First-principles data

compound  symmetry  case  functional  remark  mean electron mass [m_e]
cubic LiBaTiBiO6  F-43m  at p = 12 GPa  PBE+U  -  0.37
rhombohedral Pb3PtS8  R-3m  -  PBE  doubtful: the gap is so narrow that the bands may be inverted  0.74
orthorhombic HfSnS4  Imma  -  PBE  -  0.18
tetragonal PbTi2SnO6  P4mm  biaxially strained by +0.75% in the (110) plane  PBEsol  doubtful  0.92
rhombohedral Na2BiSbO6  R3  under biaxial strain of +1% in the (0001) plane, other dimensions fixed  r2SCAN  -  0.45
monoclinic LuScSi2O7  C2  biaxially strained by +1.5% in the (001) plane  PBEsol  doubtful  0.99
triclinic Ga8SnGeO16  P-1  biaxially strained by -1% in the (010) plane  PBEsol+D3  -  0.25
tetragonal KScTi2O6  I-42m  -  PBEsol  -  1.23
Li2NiZrO4  C2/m  -2.4% uniaxial strain along [010]  PBE  doubtful  2.50
tetragonal Cs2BaSnI6  P4/m  -  PBEsol  -  0.26
trigonal InBAlN3  P3m1  -  PBE  -  0.26
ilmenite zinc tin trioxide  -  -  GLLB-SC  -  0.25
Li2N2S3O3  C2  -  r2SCAN  -  1.99
trigonal GeSSe  P3m1  -  r²SCAN+D3(BJ)  doubtful: the gap is so narrow that the bands may be inverted  0.33
chalcopyrite silver aluminium telluride  -  biaxially strained by +2.25% in the (001) plane  PBE+D3(BJ)  -  0.12
GeSiO4  Cc  -  PBEsol  -  0.53